Calculated properties

| crystal | space group | functional | formation energy [eV per atom] |
|---|---|---|---|
| In2O7Te2 | C2/c, monoclinic | r2SCAN meta-GGA | -1.36 |